Simulation summary

Li2TaNbO6 (space group R-3), -4.5% biaxial strain in the (0001) plane, other dimensions held / HSE06@PBE / calculated electronic band gap 5.03 eV